First-principles data

PBE+D3, of the electrons alone, at long wavelengths gives TaNbO5 in Pmn21 a refractive index n of 2.262 and a birefringence δ of 0.170. r²SCAN predicts that rhombohedral ScUC2 in No. 166 has a maximum local magnetic moment of 0.82 μ_B, a net magnetization of 0.00 T, a magnitude of the spin polarization at the Fermi level of 0.0 % and an energy by which FM order is favored over the best competing order of -8 meV per magnetic atom. r²SCAN predicts that tetragonal Al2ZnTi in No. 119 (remark: the magnetic order is undecided) has a maximum local magnetic moment of 0.27 μ_B, a net magnetization of 0.00 T, a magnitude of the spin polarization at the Fermi level of 0.0 % and an energy by which FM order is favored over the best competing order of -2.3 meV per magnetic atom. r²SCAN predicts that orthorhombic Cs2GeP2O7 in No. 32 has a theoretical minimum vertical gap between the valence and conduction bands of 4.54 eV. the learned potential PET-MAD, at its own relaxed structure and not DFT's predicts that tetragonal LiCsO in No. 139 has a MLIP-relaxed volume of 23.68 Å³/atom, a MLFF formation energy at the MLFF-optimized geometry of -1.447 eV/atom and an energy above the hull after geometry optimization with a machine-learning force field alone of 107 meV per atom. r²SCAN gives monoclinic BeP2O4F4 in No. 5 a net magnetization of 0.00 μ_B/atom. r²SCAN+U predicts that Na2UF6 in P321 has a maximum local magnetic moment of 1.68 μ_B and a net magnetization of 0.00 T. r²SCAN, from the optical spectrum predicts that tetragonal Pd7ScSr2P3 in No. 119 has an intraband plasma frequency of 3.06 eV. r²SCAN gives Yb2Ag7 in Cmcm an atomic volume of 20.1 Å³/atom. r²SCAN predicts that tetragonal Bi2LaO4I in No. 123 has a formation energy from the elements of -2.06 eV/atom. r²SCAN predicts that orthorhombic HfY2N3 in No. 71 has an atomic volume of 13.4 Å³/atom. r²SCAN with spin-orbit coupling gives TlSe-type In0.5Ga0.5Se in No. 140 a r2SCAN+SOC band gap of 0.00 eV and a topological bandgap E_g from r2SCAN of 0.00 eV. r²SCAN gives cubic InTaRu2 in No. 225 a formation energy from the elements of -0.43 eV/atom. HSE06 predicts that orthorhombic Pb2GeCl6 in No. 19 has a theoretical minimum vertical gap between the valence and conduction bands of 4.52 eV. r²SCAN gives Li4PCl in I41/amd an atomic volume of 17.2 Å³/atom. r²SCAN+rVV10 gives Tl2MnReCl6 in I4/m a formation energy from the elements of -0.95 eV/atom. PET-MAD, harmonic, on a structure that the potential relaxed and DFT didn't predicts that tetragonal ZnMo2Ta2Ti3 in No. 123 has a frequency of the softest zone-centre optic mode with a machine-learning interatomic potential (negative when imaginary) of 66 cm⁻¹, a maximum phonon frequency at Γ from a machine-learned interatomic potential (no NAC) of 257 cm⁻¹, a phonon ω_min over cell-doubling q (ML potential, < 0 if imaginary) of 30 cm⁻¹, a largest imaginary phonon frequency from a machine-learning potential (given as negative, 0 if none) of 0 cm⁻¹, a MLIP maximum phonon frequency of 263 cm⁻¹ and a first moment of the normalised phonon DOS from a machine-learned potential of 168 cm⁻¹. r²SCAN gives tetragonal SrLiHS in No. 129 a net magnetization of 0.00 μ_B/atom. r²SCAN+rVV10 gives rhombohedral SnHf2N3 in No. 166 a bandwidth of hyperbolic dispersion of 1.17 eV, a chroma √(a*² + b*²) of 4, a CIE L* of 59, a CIELAB a* of -3, a CIE 1976 colour parameter b* of 2 and a lowest plasma energy ħω_p over all polarisations of 0.92 eV. isotropic Eliashberg theory in PBEsol predicts that SrBeGe in P63/mmc has an isotropic Eliashberg T_c of 0.0 K. r²SCAN+rVV10 gives monoclinic XeIBr in No. 14 a theoretical minimum vertical gap between the valence and conduction bands of 1.70 eV. r²SCAN predicts that HfPtGe in Pnma has a density of 14.71 g/cm^3, an energy relative to competing phases of 108 meV per atom, a cohesive energy (E_coh) of 6.27 eV/atom and a density of states at the Fermi level of 0.05 per eV per atom. r²SCAN gives monoclinic Al2PaYC3 in No. 11 a density of 6.73 g/cm^3, an energy relative to competing phases of 32 meV per atom, a cohesive energy (E_coh) of 6.25 eV/atom and a density of states at the Fermi level of 0.04 per eV per atom. HSE06 predicts that tetragonal AcSbO4 in No. 88 has a theoretical energy band gap of 4.42 eV.